DFT results

Q: What does r2SCAN+rVV10 give for the (10-12) surface of CaCuP (P63/mmc)?
A: The surface energy per unit area is 1.2 J/m².

Q: What does DFT (r2SCAN) give for hexagonal molybdenum ruthenium nitride Mo2Ru2N (P63/mmc)?
A: The mean atomic volume is 13 Å³ per atom.

Q: What does hybrid DFT (HSE06) give for cubic cesium rubidium telluride CsRbTe (F-43m)?
A: The calculated band-gap energy is 2.6 eV.

Q: What does DFT (r2SCAN) give for tetragonal indium iridium oxide In2IrO6 (P42/mnm)?
A: The maximum local magnetic moment is 0.38 μ_B, the saturation magnetization is 0.00 T and the energetic preference for ferromagnetism over the lowest-lying alternative ordering is -18 meV per magnetic atom.

Q: What does DFT (r2SCAN) give for tetragonal SrZr4C4O (P4/nmm)?
A: The net spin moment is 0.0 μB per atom.

Q: What does DFT-PBEsol give for monoclinic nickel germanide Ni2Ge (P21/m)?
A: The net spin moment is 0.0 μB per atom.

Q: What does OFR2 give for trigonal Hf9N4S8 (P-3m1)?
A: The mean atomic volume is 16 Å³ per atom.

Q: What does BEEF-vdW give for monoclinic lutetium nickel germanide Lu2NiGe6 (C2/m)?
A: The calculated band-gap energy is 0.0 eV.

Q: What does DFT (r2SCAN) give for the (021) facet of monoclinic NiScGa15Sn7O40 (Pm) (without spin polarization)?
A: The surface energy per unit area is 1.0 J/m².

Task: estimate the DFT (r2SCAN) result for tetragonal Os-Al compound Os2Al3 (I4/mmm).
Answer: bulk elastic modulus 220 GPa

Task: estimate the DFT (r2SCAN) result for orthorhombic Pd-Ag-Sn compound Pd5AgSn2 (Pbam).
Answer: formation energy -0.4 eV per atom

Q: What does r2SCAN+rVV10 give for the (11-1) facet of triclinic cesium zinc gallium selenide CsZn4Ga5Se12 (P1)?
A: The surface energy per unit area is 0.5 J/m².